According to r²SCAN, AlBe4Pt (P-6m2) has a phonon-limited resistivity at 300 K along the most conductive direction (r2SCAN) of 63.76 μΩ cm. At the r2SCAN+rVV10 level, W4Ta5Sb3 (P4_2/mmc) shows a ΔEf of 0.08 eV atom⁻¹.